Calculated properties

[r2SCAN] NbAu4Ag (space group P4/mmm), (110) surface, 4.1 Å film (remark: doubtful): work function = 4.66 eV
[r2SCAN+D3(BJ)] Hg2CdS2Se (space group C2, #5), neutral Cu at an interstitial site (Cu_{i}), 24-atom supercell, referenced to the pure elements: formation energy = 1.25 eV